{"formula": "ZrPt5Zn4", "sg": "P4/mmm", "xc": "r²SCAN+SOC", "DOS within ~0.2 eV of EF [states/eV per atom]": 0.343}
{"formula": "U2Pt2In", "sg": "P4/mbm", "case": "(100) surface, 11.5 Å film", "xc": "r²SCAN", "remark": "not the ground state", "DOS within ~0.2 eV of EF [states/eV per atom]": 1.046, "spin polarization around the Fermi energy [%]": 51.48, "maximum spin magnetic moment on a single atom [μ_B]": 2.760}